First-principles data

formula & space group & functional & lowest optical phonon at the zone centre (negative if imaginary) [cm⁻¹] \\
\hline
trigonal Zr$_{4}$TiNbN$_{6}$ & No. 156 & SevenNet-0 (machine-learned potential) & 80.34 \\
rhombohedral CaCsSCl & No. 160 & rVV10 & 74.54 \\